{"formula": "C9H18S2Te", "sg": "P21", "xc": "r2SCAN+rVV10", "theoretical minimum vertical band gap in the presence of SOC [eV]": 3.37}
{"formula": "CdO6Pt3", "sg": "#65", "xc": "r2SCAN meta-GGA", "theoretical minimum vertical band gap in the presence of SOC [eV]": 0.40}
{"formula": "CsSn", "sg": "#218", "xc": "r2SCAN meta-GGA", "theoretical minimum vertical band gap in the presence of SOC [eV]": 1.45}
{"formula": "ClCsO3U", "sg": "#11", "xc": "r2SCAN meta-GGA", "theoretical minimum vertical band gap in the presence of SOC [eV]": 1.65}
{"formula": "Bi4MgTe7", "sg": "P-3m1", "xc": "r2SCAN+rVV10", "theoretical minimum vertical band gap in the presence of SOC [eV]": 0.06}
{"formula": "Ba2InLaTe5", "sg": "#36", "xc": "r2SCAN+rVV10", "theoretical minimum vertical band gap in the presence of SOC [eV]": 0.79}
{"formula": "Al2WO6", "sg": "P-31m", "xc": "r2SCAN meta-GGA", "theoretical minimum vertical band gap in the presence of SOC [eV]": 3.19}
{"formula": "HgIn4P4S", "sg": "#160", "xc": "r2SCAN+rVV10", "theoretical minimum vertical band gap in the presence of SOC [eV]": 0.73}
{"formula": "cubic HfO7P2", "sg": "#205", "xc": "r2SCAN meta-GGA", "theoretical minimum vertical band gap in the presence of SOC [eV]": 6.02}
{"formula": "Ag2KSe4Ta", "sg": "#40", "xc": "r2SCAN+rVV10", "theoretical minimum vertical band gap in the presence of SOC [eV]": 1.86}
{"formula": "Na4ReO4N", "sg": "I4", "xc": "r2SCAN meta-GGA", "theoretical minimum vertical band gap in the presence of SOC [eV]": 2.92}
{"formula": "NaO8Ta3", "sg": "#72", "xc": "r2SCAN meta-GGA", "theoretical minimum vertical band gap in the presence of SOC [eV]": 3.37}